Simulation summary

Task: estimate the HSE12s result for Cu10InSn (C2/m) (-2.4% biaxial strain in the (010) plane).
Answer: calculated band gap 0.00 eV

Task: estimate the HSE06 result for CdIn4P4Se (R3m) (+2.4% shear strain between [1-100] and [11-20]) (remark: without LO-TO splitting).
Answer: highest zone-center phonon frequency 331 cm⁻¹

Task: estimate the LDA+SOC result for MoRhNi (P6₃/mmc).
Answer: net magnetic moment 0.00 μB per atom

Q: What does MACE-MPA-0 (machine-learned potential) give for BaCa2Y (P4/mmm) (remark: doubtful: it relaxed to a cell whose proportions differ from the given one's by over 8%)?
A: The elastic constant C44 is 16.08 GPa, the Poisson's ratio (Hill average) is 0.285, the longitudinal speed of sound in a polycrystal is 3.225 km/s, the transverse speed of sound in a polycrystal is 1.768 km/s and the elastic Debye temperature is 167.3 K.